When substitutional germanium on the arsenic site (4-fold site) in La2MnIr4As3 (P-4m2, no. 115) (substitution level 1/9) is calculated with GGA-PBEsol (remark: not the ground state), the density of states within about 0.4 eV of the Fermi level is 0.615 states/eV per atom, the spin polarisation near the Fermi level is 4.99 %, the net spin moment of the cell is 6.155 μB and the largest spin moment on one atom is 2.168 μB.
When N substituting for O in Sr2CoO2Br2 (I4/mmm) (1 in 10) is calculated with HSE06+D3(BJ), the density of states within about 0.4 eV of the Fermi level is 0.006 states/eV per atom, the net spin moment of the cell is 14 μB and the largest spin moment on one atom is 2.609 μB.
When Ga4AlBN4BiSb (Cm, no. 8) is calculated with HISS, the density of states within about 0.4 eV of the Fermi level is 0.188 states/eV per atom.
We ran HSE on a neutral aluminum-site vacancy (8-fold site) in Ti2CoCuAl4 (R-3m, no. 166) (periodic cell with 32 atoms) and found that its density of states within about 0.4 eV of the Fermi level is 0.287 states/eV per atom, its spin polarisation near the Fermi level is 23.29 %, its net spin moment of the cell is 10.33 μB and its largest spin moment on one atom is 1.785 μB.